Simulation summary

The recoil ejection of F from the surface of initially bare monoclinic HfO2(-111), then modified (O replaced by 2 F: 0.8 per nm²) (kick along the outward normal to the F atom, which has 3 F-Hf bonds to the surface and is outermost, 1.31 nm² cell at 0 K, one trajectory after a recoil of 7.889 eV) was studied in r²SCAN molecular dynamics, where its surface-normal KE of F (t = 6.15 fs) equals 6.89 eV, its surface-normal KE of F (t = 12.93 fs) equals 5.41 eV, its surface-normal KE of F (t = 19.24 fs) equals 4.40 eV, its surface-normal KE of F (t = 27.68 fs) equals 3.53 eV, its surface-normal KE of F (t = 37.01 fs) equals 2.93 eV and its surface-normal KE of F (t = 45.41 fs) equals 2.59 eV.